Computed values

hexagonal TaRuN₂ (P6̄) / r²SCAN / density of states within about 0.4 eV of the Fermi level 0.564 states/eV per atom
VNbC2 (Imma) / GGA-PBE / density of states within about 0.4 eV of the Fermi level 0.484 states/eV per atom
Fe3Co2Ni7 (Pmm2), +3.6% biaxial strain in the (001) plane / GGA-PBEsol / density of states within about 0.4 eV of the Fermi level 0.874 states/eV per atom / spin polarisation near the Fermi level -55.24 % / largest spin moment on one atom 2.863 μB / energy relative to the unstrained cell 20.65 meV/atom / mean in-plane stress, positive in tension 8.059 GPa
orthorhombic VWO₅ (Pmm2), +4.5% isotropic strain within the (001) plane / GGA-PBE / density of states within about 0.4 eV of the Fermi level 0.271 states/eV per atom / spin polarisation near the Fermi level 31.69 % / largest spin moment on one atom 0.683 μB / energy relative to the unstrained cell 64.43 meV/atom / mean in-plane stress, positive in tension 16.02 GPa
monoclinic ordered W₀.₅Mo₀.₅Se₀.₅Te₁.₅ (Pm) / LAK / density of states within about 0.4 eV of the Fermi level 0.255 states/eV per atom
hexagonal AlB₂Sb₃ (P6̄m2) / LDA / density of states within about 0.4 eV of the Fermi level 0.335 states/eV per atom
tetragonal Li₂CaSi (P4/mmm), ordered, space group P4/mmm, 67% unlike pairs / GGA-PBEsol / density of states within about 0.4 eV of the Fermi level 0.715 states/eV per atom
Ga3B3N5Sb (P3m1) / LDA (remark: doubtful) / density of states within about 0.4 eV of the Fermi level 0.249 states/eV per atom
orthorhombic La₄FeCuO₈ (Cmmm), -0.8% isotropic strain within the (010) plane / GGA-PBEsol / density of states within about 0.4 eV of the Fermi level 0.112 states/eV per atom / spin polarisation near the Fermi level -20.98 % / largest spin moment on one atom 2.659 μB / energy relative to the unstrained cell 1.960 meV/atom / mean in-plane stress, positive in tension -2.605 GPa
orthorhombic TiMo₃Te₈ (Imm2) / GGA-PBE / density of states within about 0.4 eV of the Fermi level 0.422 states/eV per atom
trigonal ScB₅N₆ (P3m1), fixed AlB₅N₆ cell / r2SCAN+D3(BJ) (remark: doubtful) / density of states within about 0.4 eV of the Fermi level 0.099 states/eV per atom
monoclinic ZrSi₅C₃Ge₃ (Pm), under 16 GPa pressure / GGA-PBE / density of states within about 0.4 eV of the Fermi level 0.242 states/eV per atom
B3N2P (P-6m2) / vdW-DF / density of states within about 0.4 eV of the Fermi level 0.192 states/eV per atom
monoclinic Ni₅Ge₃ (C2/c) / LDA (VWN) / density of states within about 0.4 eV of the Fermi level 0.527 states/eV per atom
MgFeO2 (Pmmm), +1% biaxial strain in the (001) plane, other dimensions held / LDA (remark: doubtful) / density of states within about 0.4 eV of the Fermi level 0.702 states/eV per atom
HfNiSi2 (Pmm2) / GGA-PBE / density of states within about 0.4 eV of the Fermi level 0.402 states/eV per atom
fcc Ni, in the ferromagnetic phase / GGA-PBE (remark: doubtful: the average over energy may be far from the value at the Fermi level itself, and can even change the other way) / density of states within about 0.4 eV of the Fermi level 1.530 states/eV per atom / spin polarisation near the Fermi level -69.75 %
CaMgTe2Se8 (I-4) / r2SCAN+rVV10 / density of states within about 0.4 eV of the Fermi level 0.440 states/eV per atom
hexagonal CaMg₁₄Nb (P6̄m2), -0.8% isotropic strain within the (0001) plane / GGA-PBE / density of states within about 0.4 eV of the Fermi level 0.615 states/eV per atom
trigonal Ti₃O (P312), -2% isotropic strain within the (0001) plane / GGA-PBEsol / density of states within about 0.4 eV of the Fermi level 0.614 states/eV per atom / energy relative to the unstrained cell 11.62 meV/atom / mean in-plane stress, positive in tension -7.252 GPa
trigonal ordered Sn₀.₂₅Si₁.₂₅Ge₀.₅C (P3m1), +3% isotropic strain within the (101̄0) plane / TPSS / density of states within about 0.4 eV of the Fermi level 0.204 states/eV per atom
trigonal ordered WVSe₁.₅Te₂.₅ (P3m1), spins antiparallel between neighbouring (0001) planes / GGA-PBE / density of states within about 0.4 eV of the Fermi level 0.347 states/eV per atom / largest spin moment on one atom 1.153 μB
trigonal ordered NbSe₁.₅Te₀.₅ (P3m1), ordered, space group P3m1, 20% unlike pairs / r2SCAN+rVV10 / density of states within about 0.4 eV of the Fermi level 0.702 states/eV per atom
rhombohedral ordered SnSSe₀.₂₅Te₀.₇₅ (R3m) / GGA-PBE / density of states within about 0.4 eV of the Fermi level 0.258 states/eV per atom